{"compound": "alpha-Al2O3", "space_group": "R-3c", "system": "sodium-on-aluminum substitution (NaAl), spin-1/2 center with charge -1 and roughly C1 symmetry", "method": "r²SCAN on HSE06 geometries", "total spin population on the Al atoms [electrons]": -0.01, "total spin population on the Na atoms [electrons]": 0.01, "total spin population on the O atoms [electrons]": 1.00}
{"compound": "wurtzite AlN", "space_group": "P63mc", "system": "Be on Al's site next to Y on Al's site, charge 0, spin 1/2, about C1 symmetry", "method": "DD-PBE0 on HSE06 geometries", "total spin population on the Al atoms [electrons]": 0.01, "total spin population on the Be atoms [electrons]": -0.01, "total spin population on the N atoms [electrons]": 0.94, "total spin population on the Y atoms [electrons]": 0.06}